Simulation summary

Within DFT (LDA), YAuTe2 (R-3m) is found to have a V/N of 33.8 Å3/atom. TaNiGe (P-6m2, no. 187) was studied in DFT (PBEsol), where its formation energy from the elements equals -0.37 eV per atom. Within hybrid DFT (HSE06), BaSi6N8O (Imm2, no. 44) (-1.2% biaxial strain in the (001) plane) is found to have a calculated band gap of 5.63 eV. Sn3S4Se2 (P3m1) was studied in MACE-MPA-0+D3(BJ) (machine-learned potential) (remark: without LO-TO splitting), where its highest optical phonon frequency at Γ equals 337 cm-1. Within SevenNet-0 (machine-learned potential), CSi7 (R3m) is found to have a V/N of 17.5 Å3/atom. Within DFT (PBEsol), Sc2In2Y3N7 (R3m, no. 160) is found to have a lowest zone-centre optic mode frequency (negative when imaginary) of 59.36 cm-1. Within DFT (r2SCAN), NbTi3Sb2P2 (P3m1, no. 156) (-1.5% uniaxial strain along [0001]) is found to have a lowest zone-centre optic mode frequency (negative when imaginary) of 99.58 cm-1. Within DFT (PBEsol), Sr2ZnAsBi (P21/m, no. 11) is found to have a lowest zone-centre optic mode frequency (negative when imaginary) of 32.31 cm-1. Within PET-OMAD-S (machine-learned potential), Sr2AlGeP (P21/m) is found to have a formation energy from the elements of -0.76 eV per atom. ordered Sr0.5Ca0.5TiN2 (P4mm, no. 99) was studied in hybrid DFT (HSE06), where its calculated minimum direct band gap equals 1.970 eV. NaAgPtH6 (P312, no. 149) was studied in DFT (PBEsol), where its CBM effective mass equals 0.55 m_0. Within DFT (r2SCAN), Rb3AgI4 (Cmmm) (on the lattice of Rb3InI4) is found to have a nearest-neighbor distance averaged over all atoms of 3.335 Å and an average distance from the Ag site to its 6 nearest neighbors of 3.381 Å. Within PET-OMat-S (machine-learned potential), ZnTlAlSe3Te (P1, no. 1) is found to have a V/N of 28.7 Å3/atom. Within hybrid DFT (HSE06), Ba2Sb2O5 (P21/c, no. 14) is found to have a formation energy from the elements of -2.05 eV per atom. Within DFT (r2SCAN), PbSi4C4Sn (P3m1, no. 156) is found to have a formation energy from the elements of 0.17 eV per atom. Within hybrid DFT (HSE06), NbNi (P4/mmm) (on the lattice of VNi) is found to have a density of states within about 0.2 eV of the Fermi energy of 0.438 states/eV per atom, a spin polarization P close to the Fermi level of 12.40 % and a maximum site-projected spin moment of 0.308 μ_B.